Computed values

formula	symmetry	functional	remark	result
monoclinic Ir3Zn	C2/m	r2SCAN	-	reflectivity at 450 nm 62 %; reflectivity at 550 nm 69 %; reflectivity at 633 nm 70 %; reflectivity at 650 nm 70 %
normal spinel Mg2SnO4	Fd-3m	r2SCAN+SOC	-	valence-band spin-orbit splitting Δ_SO 0.026 eV; spin splitting of the valence band 0.00 meV; valence-band spin-splitting constant 0.00 eV Å; SOC-induced conduction-band spin splitting 0.00 meV; spin-splitting strength α in the conduction band 0.00 eV Å
hexagonal LaPtCu	P63/mmc	r2SCAN	-	La-5d N(E_F) per eV per La atom 0.92; La-4f N(E_F) per eV per La atom 0.082; Pt-5d N(E_F) per eV per Pt atom 0.19; Cu-3d N(E_F) per eV per Cu atom 0.086
orthorhombic Ti2I3Cl3	Amm2	r2SCAN+U+rVV10	-	size of the spin moment per titanium atom with spin-orbit interaction included 0.79 μB
cubic Rb2NaDyCl6	Fm-3m	r2SCAN+rVV10 shifted to the HSE06 gap	4f levels left out	static refractive index n(0) 1.65; optical dielectric constant 2.72; optical constant n at 589 nm 1.67; ν_d 43; lowest photon energy with direct absorption coefficient α_dir ≥ 1 μm⁻¹ 6.67 eV; calculated absorption onset energy minus bandgap 0.17 eV
orthorhombic HfTiNb3	Cmcm	r2SCAN	-	density of states at the Fermi level 1.51 per eV per atom
SrRh2(SeO3)4	P2/m	r2SCAN+SOC	-	r2SCAN E_g w/ SOC 1.72 eV
orthorhombic Ag2Au6Sb	Cmmm	r2SCAN	-	optical dielectric constant (real part, 633 nm) -21; imaginary part of the dielectric function at 633 nm 12
Cs3Tb2YTe6	C2/m	r2SCAN+rVV10	-	Y–Te nearest-neighbor distance 3.10 angstrom; Tb–Te nearest-neighbor distance 3.11 angstrom; Cs–Te nearest-neighbor distance 3.77 angstrom
monoclinic RbTl2NpBr6	P21/c	r2SCAN+U	-	formation energy per atom -1.59 eV atom⁻¹
YMgSi3	Cmcm	r2SCAN	-	imaginary part of the interband dielectric function at 0.5 eV 101; imaginary part of the interband dielectric function at 0.75 eV 49; imaginary part of the interband dielectric function at 1 eV 39; imaginary part of the interband dielectric function at 1.25 eV 34; imaginary part of the interband dielectric function at 1.5 eV 29; imaginary part of the interband dielectric function at 2 eV 19
tetragonal Mg2Pt9Ge	P4/mmm	r2SCAN	-	ω_p 4.29 eV; root mean square (RMS) electron velocity on the Fermi surface 3.83 ×10⁵ m/s; λ × ρ_0 11.1 ×10⁻¹⁶ Ω m²; min. plasma freq. 3.60 eV; ω_p,max 4.60 eV; ρλ product along the best axis 9.80 ×10⁻¹⁶ Ω m²
SrMgCu2Si2	P-3m1	r2SCAN	-	unscreened plasma energy of the conduction electrons 4.78 eV; unscreened plasma energy (minimum over polarisation directions) 4.07 eV; lowest bulk plasmon energy 1.82 eV; extent of the optically clear region above the plasmon energy 0.00 eV; absorptance averaged over the solar spectrum in the opaque limit 49 %; visible light transmittance of a 10 nm film 40 %
BaMo2O2(P2O7)2	P21/c	r2SCAN+U	-	modulus of rigidity 40.6 GPa; E-modulus 102 GPa; Poisson's ratio (μ) 0.26; mass density 3.84 g cm⁻³; bulk modulus under hydrostatic loading 61.4 GPa; A^U 1.4
trigonal CrNi3Sb4	P-3m1	r2SCAN	-	L* 76; a* value 3; CIELAB b* 7; C* value in CIELAB color space 8
C5H6ClN3O	P21/c	HSE06	-	calculated band gap 4.43 eV
Pt2AuZn2	P4/mbm	r2SCAN	-	density of states at the Fermi level 0.26 per eV per atom
tetragonal TiTaMnCo	P4mm	r2SCAN	-	abs(C_Q) for Ta 490 MHz; max. NQR freq. (Ta) 105 MHz; electric field gradient V_zz at Mn 1.03 ×10²¹ V/m²; asymmetry parameter of the electric field gradient at Mn 0.00; abs(C_Q) for Mn 8.24 MHz; max. NQR freq. (Mn) 2.47 MHz
rhombohedral PdPt3In4	R3	r2SCAN	-	volume-normalized absorption cross section of a small nanosphere in water (400–700 nm) 16 μm²/μm³; volume-normalized absorption cross section of a small nanosphere in water (700–1350 nm) 4.1 μm²/μm³
rhombohedral Pd2AuSn4	R-3m	r2SCAN	-	ω_p 6.05 eV; root mean square (RMS) electron velocity on the Fermi surface 9.41 ×10⁵ m/s; λ × ρ_0 13.4 ×10⁻¹⁶ Ω m²; min. plasma freq. 5.05 eV; ω_p,max 6.49 eV; ρλ product along the best axis 11.8 ×10⁻¹⁶ Ω m²
orthorhombic CsGdMnO3	Cmcm	r2SCAN+U shifted to the HSE06 gap	-	refractive index n_a at 589 nm 1.95; refractive index n_b at 589 nm 1.87; refractive index for 589 nm light polarised parallel to the c-axis 1.94
Mg2Ni2Ge3	C2/m	r2SCAN	-	Ni–Ge nearest-neighbor distance 2.38 angstrom; Mg–Ni nearest-neighbor distance 2.65 angstrom
monoclinic CaSc2Zr3N6	C2/m	r2SCAN	-	elastic constant C46 3.0 GPa
orthorhombic YFeAl2	Cmcm	r2SCAN	-	electric field gradient V_zz at Y 5.22 ×10²¹ V/m²; asymmetry parameter of the electric field gradient at Y 0.94; electric field gradient V_zz at Fe -2.84 ×10²¹ V/m²; asymmetry parameter of the electric field gradient at Fe 0.48; electric field gradient V_zz at Al 2.24 ×10²¹ V/m²; asymmetry parameter of the electric field gradient at Al 0.15
cubic Rb2NaEuCl6	Fm-3m	r2SCAN+rVV10	-	m_e* 6.10 m0
C18H16BrN	P-1	r2SCAN+rVV10	-	hydrostatic pressure coefficient of the energy gap -110 meV/GPa; calculated hydrostatic deformation potential of the gap (dE_g/dlnV) 1.22 eV; calculated a_V (lowest direct gap) 0.96 eV; bulk modulus under hydrostatic loading 11.1 GPa
MnV2O6	C2/m	r2SCAN+U	-	mean Bader charge on manganese atoms 1.68 e; mean Bader charge on vanadium atoms 2.32 e; mean Bader charge on oxygen atoms -1.05 e
tetragonal Sr2Ni3PtSn4	P-4m2	r2SCAN	-	imaginary part of the interband dielectric function at 0.5 eV 85; imaginary part of the interband dielectric function at 0.75 eV 52; imaginary part of the interband dielectric function at 1 eV 28; imaginary part of the interband dielectric function at 1.25 eV 19; imaginary part of the interband dielectric function at 1.5 eV 16; imaginary part of the interband dielectric function at 2 eV 10
MgHfZrCu	P4mm	r2SCAN	-	elastic constant C11 153 GPa; elastic constant C12 39.9 GPa; elastic constant C13 53.1 GPa; elastic constant C33 132 GPa; elastic constant C44 62.4 GPa; elastic constant C66 38.4 GPa
tetragonal Sr2PdPt4Sn3	P-4m2	r2SCAN	-	unscreened plasma energy of the conduction electrons 4.36 eV; unscreened plasma energy (minimum over polarisation directions) 3.41 eV; lowest bulk plasmon energy 12.33 eV; localised surface plasmon Q factor (−ε_1/ε_2) for 633 nm light 0.46; absorptance averaged over the solar spectrum in the opaque limit 38 %; visible light transmittance of a 10 nm film 38 %
orthorhombic TlGaSnSe3	Cmcm	r2SCAN+rVV10	-	volume per atom 27.9 A^3/atom
tetragonal Rh4InGa3	I4/mmm	r2SCAN	-	volume per atom 14.3 A^3/atom